Computed values

compound & case & method & remark & result \\
\hline
gas-phase conversion of GeH₄ to GeH₃OCH₃ via protonolysis by CH₃OH with release of H₂ & - & r²SCAN-D4//ωB97X-D3(BJ) & the same calculation in ωB97M-V missed its lab check on activation energies & activation enthalpy at 298 K (from separated reactants, singlet path) 158.0 kJ/mol \\
non-crystalline SiO₂ with 4.1 surface OH groups per square nanometer & tetrakis(dimethylamido)zirconium adsorbed, surface cell area 1.45 nm² & ωB97M-V//r²SCAN+rVV10 & not checked against measurements; one patch of a glass that a learned potential made; the slab has a lower form & molecular adsorption energy (negative if bound) -1.29 eV \\